Calculations on a 6-atom Mo cluster on Ir(111) (lowest form found, unreacted with the surface) with DFT-PBEsol (remark: the same calculation in r2SCAN+rVV10 missed its lab check; rests on an intact structure that is metastable against reacting with the surface) yield a splitting energy into 4-atom + 2-atom adsorbed clusters of 1.11 eV.